Formula  Symmetry  Case  Theory  Result
monoclinic NiRuP6  C2/m  -  r2SCAN+rVV10  E_form -0.47 eV per atom
MgMo2O4  Fd-3m  temperature: 300, mass of: Mg, mass: 200.0  Boltzmann equation in r2SCAN+U, with Mg's mass set to 200  mean fractional linewidth ⟨Γ/ω⟩ at T = 300 K from the phonon BTE (r2SCAN+U, one element assigned a different mass) 0.69 %; κC/(κP + κC) at T = 300 K (phonon BTE, r2SCAN+U, mass substitution on one element) 1.66 %; proportion of heat-carrying phonon scattering caused by 4-phonon interactions at 300 K (Peierls-Boltzmann equation, r2SCAN with a Hubbard U correction, one element assigned a different mass) 12.2 %; mean free path above which phonons carry half of the heat at 300 K (Boltzmann transport equation, r²SCAN+U, altered mass for one element) 131.0 nm
trigonal zirconium disulfide (ZrS2)  P-3m1  -  AMSET without the carriers' screening of phonons (r2SCAN's bands fitted to HSE06's, with spin-orbit coupling)  μe (AMSET, 900 K) 6 cm²/(V s); n-type PF_max at 900 K calculated with AMSET 23.5 μW/(cm K²); AMSET-predicted Seebeck coefficient α at 900 K for 10¹⁹ cm⁻³ electron doping -542 uV/K; ZT at optimal n-type doping (T = 900 K, assumed κL) 1.05; AMSET electron mobility along the second-best axis at 900 K 8 cm²/(V s); polar optical phonon scattering rate of electrons in the pure crystal at 900 K 398.3 per ps
tetragonal Cd3ZnSe4  I-42m  (102) facet  r2SCAN+rVV10  surface energy 0.49 J m-2
orthorhombic ScSbS3  Pnma  -  r2SCAN+rVV10  atomic volume 23.0 Å³ per atom
hexagonal LiBeSb  P6_3mc  -  MPB, on r2SCAN with the gap of HSE06  minimum pitch between two waveguides at 1550 nm 1007 nm
TiCr2AlC2  P63/mmc  -  r2SCAN  bulk modulus B 167 GPa
monoclinic barium hexaselenohypodiphosphate (Ba2P2Se6)  P2_1/c  -  HSE06  maximum directional lattice thermal conductivity κ_lat at T = 300 K (BTE with HSE06 force constants) 0.96 W/mK